| formula | system | theory | remark | result |
|---|---|---|---|---|
| bare Ru(0001) | MoO2Cl2 adsorbed on a full inhibitor layer of pyridine (bound by pyridine → pyridine*; 2.5 per nm²), 1.57 nm² cell | r2SCAN+rVV10 | the inhibitors move aside, over an unknown barrier | closest Mo···N contact, Mo of the molecule to N of an inhibitor 2.31 angstrom; shortest adsorbate–surface O–Ru distance (O of the adsorbate, Ru of the surface) 1.94 angstrom; precursor Mo height relative to the top of the undisturbed layer (highest heavy atom) 1.1 angstrom; total Bader charge of the adsorbed molecule -0.76 e |
| non-crystalline SiO2 with 4.1 surface OH groups per square nanometer | MoO2Cl2 adsorbed on a full inhibitor layer of (3-aminopropyl)triethoxysilane (bound by APTES + H* → SiC7H18NO2* + C2H6O; 1.4 per nm²), 1.45 nm² surface unit cell | r2SCAN+rVV10 | one patch of a glass that a learned potential made; the slab has a lower form | closest Mo···N contact, Mo of the molecule to N of an inhibitor 2.27 angstrom; precursor Mo height relative to the top of the undisturbed layer (highest heavy atom) 0.0 angstrom; total Bader charge of the adsorbed molecule -0.19 e |